Simulation summary

According to LAK on r²SCAN geometries, an O atom (bonded to 2 In, 1 Ga and 1 Zn; 2.78 Å from the defect) at an O vacancy holding one H (charge +1; as H on metal; the missing O was bonded to 3 In and 1 Zn; nearest metals Zn at 1.8 Å, In at 2.2 Å, In at 2.3 Å, In at 2.5 Å and Zn at 3.0 Å) in am-InGaZnO4 (remark: such values missed their lab check; a learned potential made the glass) has a quadrupole coupling C_Q of ¹⁷O of 1.78 MHz.